crystal & symmetry & theory & result & measured \\
\hline
Zn2SnO4 & P4122 & r2SCAN & density 6.40 g/cm³; energy above competing phases 6 meV/atom; cohesive energy 4.21 eV/atom & Zn2SnO4 (spinel, Fd-3m): density 6.393 g/cm³ (X-ray density) \\
magnesium palladium selenide (MgPd$_5$Se) & P4/mmm & r2SCAN & density 9.44 g/cm³; energy above competing phases -13 meV/atom; cohesive energy 3.97 eV/atom; states at Fermi level 0.35 per eV per atom & - \\
magnesium cobalt silicide (Mg$_2$Co$_3$Si) & R$\bar{3}$m & r2SCAN & density 5.30 g/cm³; energy above competing phases -27 meV/atom; cohesive energy 3.91 eV/atom; states at Fermi level 0.56 per eV per atom & - \\
HgCdSeS & R3m & r2SCAN+rVV10 & density 6.53 g/cm³; energy above competing phases 37 meV/atom; cohesive energy 2.45 eV/atom & - \\
distorted infinite-layer CaFeO$_2$ & - & r2SCAN & density 4.26 g/cm³; energy above competing phases 75 meV/atom; cohesive energy 5.39 eV/atom & - \\
Hg$_8$Cd$_7$IrTe$_8$Se$_8$ & P1 & r2SCAN+rVV10 & density 7.15 g/cm³; cohesive energy 2.31 eV/atom & - \\
Ta-Pd compound Ta$_5$Pd$_2$ & I4/mmm & r2SCAN & density 15.52 g/cm³; energy above competing phases 2 meV/atom; cohesive energy 7.08 eV/atom; states at Fermi level 0.79 per eV per atom & - \\
α-praseodymium metaborate & - & r2SCAN & density 4.34 g/cm³; energy above competing phases -3 meV/atom & - \\
PrCu4Al & P-6m2 & r2SCAN & density 7.31 g/cm³; energy above competing phases 71 meV/atom; states at Fermi level 0.55 per eV per atom & - \\
Fe5CoGa2 & Pbam & r2SCAN & density 8.21 g/cm³; energy above competing phases 24 meV/atom; cohesive energy 4.35 eV/atom; states at Fermi level 0.37 per eV per atom & - \\
TlF3 & Pnma & r2SCAN+rVV10 & density 8.89 g/cm³; cohesive energy 3.32 eV/atom & density 8.65 g/cm³ (orthorhombic) \\
Li-Ca-Sn compound LiCa$_3$Sn$_3$ & C2/m & r2SCAN+rVV10 & density 4.12 g/cm³; energy above competing phases -1 meV/atom; cohesive energy 3.39 eV/atom; states at Fermi level 0.26 per eV per atom & - \\